First-principles data

Crystal; Symmetry; Functional; Remark; Energy of mixing from In6GaAs3Sb4 and In6GaP3Sb4 in the Cm structure [meV/atom]
In6GaAs2PSb4; Cm; PBE0; doubtful: it includes the strain energy of another functional's geometry; -1.503